Si-terminated C54 TiSi2(010) roughened by 0.5 monolayer of its own atoms on random lattice sites, mean of 2 samples, cut with its top layer 0.72 Å above the next (Ti) layer, 163 Å² surface cell, with a the shortest axis and c the longest
functional: r2SCAN + Boltzmann transport
remark: this method missed its lab check on pure metals; the bare face reconstructs in this cell
1 − p, with p the Fuchs specularity parameter (0 for specular reflection): 0.804
dρ/d(1/t) per surface in the thick-film limit, averaged over transport directions: 15.57 μΩ cm nm
excess resistivity × film thickness per surface, thick-film limit, for current flow along [100]: 14.75 μΩ cm nm
excess resistivity × film thickness per surface, thick-film limit, for current flow along [001]: 16.40 μΩ cm nm

S-adsorbed IrAl(110) surface in the CsCl structure, 1 S atom per cell, 101 Å² surface cell
functional: LAK + Boltzmann transport
remark: the same calculation in r2SCAN missed its lab check on pure metals; a wider cell would probably scatter more
1 − p, with p the Fuchs specularity parameter (0 for specular reflection): 0.343
dρ/d(1/t) per surface in the thick-film limit, averaged over transport directions: 16.72 μΩ cm nm
excess resistivity × film thickness per surface, thick-film limit, for current flow along [001]: 6.56 μΩ cm nm
excess resistivity × film thickness per surface, thick-film limit, for current flow along [1-10]: 27.20 μΩ cm nm
cross section for diffuse scattering per defect: 5.7 Å²
surface-defect resistivity increase times thickness, referred to the clean surface, per 1 nm⁻² of defects: 2.80 μΩ cm nm